Holes in the valence band of monoclinic Bi3AsS6 in P2_1/m, no. 11 was studied in HSE06 with spin–orbit coupling, where its Seebeck coefficient at 900 K (doping 1e+18 per cm³) equals 39 μV/K.